Computed values

[r²SCAN] NiLiSbO4 (Imma, orthorhombic), (100) surface plane: surface energy σ = 1.21 J m-2
[r²SCAN+U] MnMgLa2O6 (R-3, rhombohedral): maximum local moment m_max = 2.57 Bohr magnetons, volume magnetization μ_0M = 0.00 T, energetic preference for ferromagnetism over the lowest-lying alternative ordering = -4 meV per magnetic atom
[HSE06] Al2SnB2O6F2 (I41/amd, tetragonal): computed min. direct gap = 5.35 eV, computed E_g (with SOC) = 5.31 eV, density = 3.01 g/cm3, formation energy ΔE_cp relative to the most competing phases = -21 meV per atom
[r²SCAN] AuIr16Hf15La8 (P-4m2, tetragonal): density = 13.16 g/cm3, formation energy ΔE_cp relative to the most competing phases = 47 meV per atom, cohesion energy = 6.99 eV per atom, D(E_F) = 0.86 per eV per atom
[RPBE] Ru2Ir3 (C2/c), (20-1) surface: RPBE adsorption energy of N = -0.40 eV
[r²SCAN+U] VRh15Ni8O32 (Cm, monoclinic): incompressibility = 189 GPa
[the study of a defect (r²SCAN+rVV10, against HSE06's band edges)] ordered Mg0.75Hg0.25Te (P-43m, cubic), F at an interstitial site (F_i): energy of formation of the defect with the Fermi energy at the gap centre, in the growth limit that favours it = 1.08 eV, formation energy of the interstitial with the Fermi level at midgap, referenced to the pure element = -3.74 eV
[r²SCAN] Ti2Si (P63/mmc): formation energy from the elements = -0.66 eV per atom
[r²SCAN] Ga5Cu12Dy2 (R-3m, rhombohedral), (0001) surface plane, slab: large: H adsorption energy (r2SCAN) = -0.789 eV
[r²SCAN] Cu7LiSb8F48 (Fm-3m, cubic): density = 3.73 g/cm3, formation energy ΔE_cp relative to the most competing phases = 59 meV per atom, cohesion energy = 3.67 eV per atom
[r²SCAN+rVV10] V2KTe3 (R-3m, rhombohedral): formation energy from the elements = -0.71 eV per atom
[r²SCAN] Sn4Fe3 (C2/m, monoclinic): net magnetization = 0.00 μ_B/atom
[r²SCAN+rVV10] AlEu2Li (P4/mmm, tetragonal): incompressibility = 24 GPa
[r²SCAN] Al10ZnO16 (R3m, rhombohedral), (11-20) surface plane: surface energy σ = 1.89 J m-2
[a hydrogen-like model (on r²SCAN's band mass)] Ta3YN6 (P21/m, monoclinic), H at an interstitial site (H_i) (remark: a hydrogen-like estimate): defect donor level below the conduction band edge = 0.00 eV, energy separation between the deepest defect level and the nearest band edge = 0.00 eV
[HSE06 with spin-orbit coupling] AlZnSbTe (R3m, rhombohedral): HSE06 energy gap without minus with spin-orbit interaction = 0.09 eV
[r²SCAN] Mo6AgSe8 (R-3, rhombohedral): shear modulus = 13 GPa, modulus of elasticity = 36 GPa
[r²SCAN] SnTl2Sb (P4mm, tetragonal), (110) surface plane: work function Φ = 3.94 eV
[r²SCAN+rVV10] In6PtSr (P-6m2, hexagonal): net magnetization = 0.00 μ_B/atom
[r²SCAN] Mg7La4Ge6 (C2/m, monoclinic): density = 4.76 g/cm3, formation energy ΔE_cp relative to the most competing phases = -4 meV per atom, cohesion energy = 3.66 eV per atom, D(E_F) = 0.29 per eV per atom
[r²SCAN] PbSr2O4 (Pbam, orthorhombic): density = 6.75 g/cm3, formation energy ΔE_cp relative to the most competing phases = -41 meV per atom, cohesion energy = 4.81 eV per atom
[r²SCAN] MnCuAs (Pnma), interstitial Zn (remark: may include the filling of a band, for that concentration alone, with the framework broken): E_b of one added Zn atom = -2.66 eV
[r²SCAN+rVV10] ZnCu2Zr (Fm-3m, cubic): density = 8.15 g/cm3, formation energy ΔE_cp relative to the most competing phases = -2 meV per atom, cohesion energy = 4.23 eV per atom, D(E_F) = 0.30 per eV per atom
[r²SCAN] CsCl-type TcV, (221) surface plane: surface energy σ = 3.46 J m-2
[r²SCAN] LiIn3As2S2 (P-4m2), (001) surface: surface energy σ = 0.44 J m-2
[r²SCAN+rVV10] Pt5Sc6 (Immm, orthorhombic), (123) surface plane: work function Φ = 3.68 eV
[r²SCAN] CuCoSb2 (P-3m1, trigonal): formation energy from the elements = 0.00 eV per atom
[r²SCAN] In2ZnO4 (P4122, tetragonal), (001) surface plane: surface energy σ = 1.32 J m-2
[the study of adsorption in HSE06 (starting from r²SCAN's structures)] GaMg3 (Pm-3m, cubic), (111) surface plane: E_ad of Cl using HSE06 = -1.937 eV
[r²SCAN] VFeLaCaO6 (Pc, monoclinic) (remark: the magnetic order is undecided): maximum local moment m_max = 3.78 Bohr magnetons, volume magnetization μ_0M = 0.41 T, abs(P(E_F)) = 100 %, energetic preference for ferromagnetism over the lowest-lying alternative ordering = -86 meV per magnetic atom
[r²SCAN] Zn3Ni4Mn (I4/mmm, tetragonal): incompressibility = 166 GPa
[RPBE] Ru7Pu4Ge6 (Im-3m, cubic), (211) surface plane: RPBE adsorption energy of H = -0.46 eV